Simulation summary

HSE predicts that a neutral Ge vacancy defect (VGe) (site 5 of 8) in Ge4Si in Cm (50-atom host supercell) has a theoretical E_LUMO − E_HOMO of 0.000 eV.

GGA-PBEsol predicts that a neutral Nb interstitial in monoclinic FeNbO4 in P2/c (24-atom cell) has a theoretical E_LUMO − E_HOMO of 0.000 eV.

GGA-PBEsol gives a B-for-Ge substitution (BGe) (site 4 of 6) in SnGe11 in C2 (1 of 22 replaced) a theoretical E_LUMO − E_HOMO of 0.000 eV.

r2SCANh predicts that an Ag-for-Zn substitution (AgZn) (site 3 of 4) in Zn4BeS3Te2 in R3m (dopant: Ag, 25%) has a theoretical E_LUMO − E_HOMO of 0.000 eV.

DD-r2SCANH predicts that W substituting for V in LaVO4 in P21/c (1 in 4) has a theoretical E_LUMO − E_HOMO of 3.475 eV, a total magnetic moment per cell of 1 μ_B and a maximum local spin moment of 0.775 μ_B.

optB86b-vdW gives a neutral Ge-on-Ir antisite in TiMnIrGe in F-43m (32-atom cell) a theoretical E_LUMO − E_HOMO of 0.000 eV.

DD-r2SCANH gives an Al-for-Ge substitution (AlGe) in Ga2Na2GeSe6 in Fdd2 (1 of 4 replaced) a theoretical E_LUMO − E_HOMO of 0.000 eV, a total magnetic moment per cell of 1 μ_B and a maximum local spin moment of 0.175 μ_B.

SG4 predicts that a Se-for-As substitution (SeAs) (site 2 of 4) in AlIn2As2Sb in Cm (dopant: Se, 12.5%) has a theoretical E_LUMO − E_HOMO of 0.000 eV.

HSE gives P substituting for Se (site 2 of 6) in MgCd2Se3 in Cm (1 in 12) a theoretical E_LUMO − E_HOMO of 0.000 eV.

HSE gives Hg3SSe2 in Cc a theoretical E_LUMO − E_HOMO of 0.090 eV.

HSE predicts that In7AsSb6 in I-4m2 has a theoretical E_LUMO − E_HOMO of 0.182 eV.

DFT-LDA gives neutral antisite Ti on the Ru sublattice (TiRu) (site 2 of 3) in Ru3Ti2Sb2 in R3m (28-atom host supercell) (remark: doubtful: the moment doesn't fit the electron count, so bands are partly filled on this k-mesh) a theoretical E_LUMO − E_HOMO of 0.000 eV.

mBEEF gives a Cd-for-Au substitution (CdAu) in AlAu2Hf3 in Fd-3m (1 of 8 replaced) a theoretical E_LUMO − E_HOMO of 0.000 eV.

r²SCAN predicts that a neutral Si vacancy defect (VSi) (site 2 of 3) in Sn3Ge2Si3 in P3m1 (32-atom host supercell) has a theoretical E_LUMO − E_HOMO of 0.000 eV.

HSE predicts that a Sb-for-Se substitution (SbSe) in SnPb2S2Se in P-3m1 (1 of 4 replaced) has a theoretical E_LUMO − E_HOMO of 0.000 eV.

DD-r2SCANH predicts that a Fe-for-Si substitution (FeSi) in CdI2-type silicon disulfide in P-3m1 (1 of 9 replaced) has a theoretical E_LUMO − E_HOMO of 1.319 eV, a total magnetic moment per cell of 2 μ_B and a maximum local spin moment of 2.362 μ_B.

rev-vdW-DF2 predicts that a Te-for-Se substitution (TeSe) in NaCl-type tin selenide (1 of 16 replaced) has a theoretical E_LUMO − E_HOMO of 0.000 eV.

vdW-DF2 gives Nb substituting for W in WMo2VTe8 in P-6m2 (1 in 4) (remark: doubtful: the moment doesn't fit the electron count, so bands are partly filled on this k-mesh) a theoretical E_LUMO − E_HOMO of 0.000 eV.

HSE gives a Ti-for-Sc substitution (TiSc) in ScCsS2 in R-3m (1 of 7 replaced) a theoretical E_LUMO − E_HOMO of 2.019 eV, a total magnetic moment per cell of 1 μ_B and a maximum local spin moment of 0.889 μ_B.

GGA-PBEsol gives a Se-for-As substitution (SeAs) (site 3 of 3) in In8P4As3Sb in P3m1 (1 of 9 replaced) a theoretical E_LUMO − E_HOMO of 0.000 eV.

evGW@r2SCAN gives a Hg-for-Au substitution (HgAu) in AuKSe in Cmcm (1 of 8 replaced) a theoretical E_LUMO − E_HOMO of 1.583 eV.

HSE06+D3(BJ) gives a Si-for-As substitution (SiAs) in SbAsTe3 in Pnma (1 of 8 replaced) a theoretical E_LUMO − E_HOMO of 0.000 eV.

HSE predicts that Ag2Ba2AsSb in P-6m2 has a theoretical E_LUMO − E_HOMO of 0.395 eV.

HSE gives Au on a lattice site (AuSi) in hexagonal diamond silicon in P63/mmc (1 of 48 replaced) a theoretical E_LUMO − E_HOMO of 0.000 eV, a total magnetic moment per cell of 1 μ_B and a maximum local spin moment of 0.087 μ_B.